DFT results

Crystal  Case  Method  La-O distance (center to ligand) [Å]  Smallest O-La-O angle [degrees]  Largest O-La-O angle [degrees]
gaseous La(OH)(OEt)2⁻  doublet, anion of: diethoxo(hydroxo)lanthanum  ωB97X-D3(BJ)  2.227  107  110